DFT results

crystal & system & functional & remark & result \\
\hline
bare C54-TiSi2(001) & surface Ti atom (bonded to 8 Si, and to N of the adsorbate; level with the adsorbate-free surface's top heavy atom) beside intact adsorbed pyridine, coverage 0.64 per nm² & PBEsol ΔSCF on r2SCAN+rVV10 geometries & its lab check passed, but had no case like this; the thin slab distorts; the surface is metastable, as it has a lower form & Ti 2p3/2 CLS relative to the substrate component 0.55 eV \\
bare TiN(100) & surface Ti atom (bonded to 5 N, and to O of the adsorbate; 0.1 Å above the adsorbate-free surface's top heavy atom; one of 2 alike) beside intact adsorbed MoO2Cl2, coverage 0.86 per nm² & r2SCAN ΔSCF on r2SCAN+rVV10 geometries & its lab check passed, but had no case like this & Ti 2p3/2 CLS relative to the substrate component 0.44 eV; initial-state Ti 2p3/2 chemical shift referenced to the substrate signal 0.28 eV; final-state contribution to the Ti 2p3/2 core-level shift relative to the substrate peak 0.16 eV \\